We ran r2SCAN+U on Mn2 O6 V1 W1 in P1, no. 1 and found that its shear modulus is 76 GPa and its Young's modulus is 200 GPa.
We ran r2SCAN+U on F2 Li2 O4 P1 V1 in Pnma, no. 62 and found that its shear modulus is 41 GPa and its Young's modulus is 102 GPa.
When sodalite-type AlPO4 in P-43n, no. 218 is calculated with r2SCAN+rVV10, the shear modulus is 18 GPa and the Young's modulus is 40 GPa. Experiment gives AlPO4 (berlinite, P3121) a shear modulus of 33 GPa (298 K, isotropic average, constant electric field).
When Ge3 Pb1 Se3 Te1 in Pm-3m, no. 221 is calculated with r2SCAN+rVV10, the shear modulus is 41 GPa and the Young's modulus is 100 GPa.
We ran r2SCAN on CeOs2 in P63/mmc and found that its shear modulus is 22 GPa and its Young's modulus is 65 GPa.
When Co8 In5 Ir2 Ti5 in I4/m, no. 87 is calculated with r2SCAN, the shear modulus is 86 GPa and the Young's modulus is 218 GPa.
When Cu3Au-type Pd3Pb is calculated with PBEsol, the shear modulus is 55 GPa and the Young's modulus is 147 GPa.
We ran r2SCAN on Ni1 Pd8 Sr3 in R3m, no. 160 and found that its shear modulus is 35 GPa and its Young's modulus is 93 GPa.
When ordered BeAs0.5P1.5 in Imm2, no. 44 is calculated with r2SCAN, the shear modulus is 72 GPa and the Young's modulus is 172 GPa.
When Cu2 Na1 O2 in C2/m, no. 12 is calculated with r2SCAN+U, the shear modulus is 37 GPa and the Young's modulus is 95 GPa.
We ran r2SCAN on Al3 C1 Nb3 in Fd-3m, no. 227 and found that its shear modulus is 120 GPa and its Young's modulus is 296 GPa.
When Ba2 Cr1 Mn2 O2 P2 in I4/mmm, no. 139 is calculated with r2SCAN, the shear modulus is 52 GPa and the Young's modulus is 126 GPa.
We ran r2SCAN on Co1 La1 Ni1 O6 Sr1 in I-4, no. 82 and found that its shear modulus is 74 GPa and its Young's modulus is 195 GPa.
When Co4Ni in P213 is calculated with r2SCAN, the shear modulus is 84 GPa and the Young's modulus is 223 GPa.
When Ca3Ni5 in P63/mmc is calculated with r2SCAN, the shear modulus is 34 GPa and the Young's modulus is 89 GPa.
We ran r2SCAN on Cr3 Na1 Se5 in Cmcm, no. 63 and found that its shear modulus is 32 GPa and its Young's modulus is 83 GPa.
We ran r2SCAN on Co3Pt in Pmmn and found that its shear modulus is 97 GPa and its Young's modulus is 254 GPa.
We ran r2SCAN+rVV10 on Al1 In1 Mn1 Se4 in I-4, no. 82 and found that its shear modulus is 18 GPa and its Young's modulus is 45 GPa.
When Cd1 Ni2 Pb1 in Fm-3m, no. 225 is calculated with r2SCAN+rVV10, the shear modulus is 33 GPa and the Young's modulus is 90 GPa.
We ran r2SCAN on Mn1 Sc4 in C2/m, no. 12 and found that its shear modulus is 29 GPa and its Young's modulus is 74 GPa.
When Cr4 Fe1 Na1 S8 in F-43m, no. 216 is calculated with r2SCAN, the shear modulus is 26 GPa and the Young's modulus is 70 GPa.
We ran r2SCAN on Co1 Fe3 N1 in P4/mmm, no. 123 and found that its shear modulus is 34 GPa and its Young's modulus is 98 GPa.
When Mn2 O6 Si1 in Pbcn, no. 60 is calculated with r2SCAN+U, the shear modulus is 171 GPa and the Young's modulus is 420 GPa.
When ordered NiSe0.25S0.75 in P-6m2, no. 187 is calculated with r2SCAN, the shear modulus is 48 GPa and the Young's modulus is 124 GPa.
When B1 Li5 O4 in Pbca, no. 61 is calculated with r2SCAN, the shear modulus is 63 GPa and the Young's modulus is 153 GPa.
When Cd2 H4 Mn1 O8 Rb1 in P-1, no. 2 is calculated with r2SCAN, the shear modulus is 12 GPa and the Young's modulus is 31 GPa.
We ran r2SCAN on IrO2 in P42/mnm and found that its shear modulus is 109 GPa and its Young's modulus is 291 GPa.
When Fe2 Mn1 N1 Ti3 in F-43m, no. 216 is calculated with r2SCAN, the shear modulus is 110 GPa and the Young's modulus is 270 GPa.
When Li1 Mn1 Te2 in Pnnm, no. 58 is calculated with r2SCAN, the shear modulus is 20 GPa and the Young's modulus is 50 GPa.
We ran r2SCAN+rVV10 on B2 O3 in P1, no. 1 and found that its shear modulus is 9 GPa and its Young's modulus is 20 GPa. In the lab, B2 O3 (amorphous) shows a Young's modulus of 17 GPa. In the lab, B2 O3 (amorphous, glass) shows a shear modulus of 6.55 GPa (298 K).
When Si1 Th1 in Fm-3m, no. 225 is calculated with r2SCAN+rVV10, the shear modulus is 45 GPa and the Young's modulus is 117 GPa.
We ran r2SCAN+U on Fe1 O7 Sb1 Sr3 in I4mm, no. 107 and found that its shear modulus is 70 GPa and its Young's modulus is 175 GPa.